Simulation summary

CaGeF6 (space group R-3m)
functional: r2SCAN
directionally averaged hole effective mass (harmonic mean): 2.567 mₑ
total energy with respect to the R-3 structure: 60.00 meV per atom